monoclinic Hf2S2SeTe (Cm), Cm order with 30% unlike pairs; r²SCAN+rVV10; formation energy from the elements: -1.4 eV atom⁻¹